DFT results

- PtAg<sub>2</sub>Sn<sub>4</sub> intermetallic (C2/m): GGA-PBEsol K<sub>0</sub> 86 GPa
- zinc mercury selenide Zn<sub>2</sub>HgSe<sub>3</sub> (P1): PET-OMat-S (machine-learned potential) (remark: without LO-TO splitting) highest optical phonon frequency at Γ 238 cm⁻¹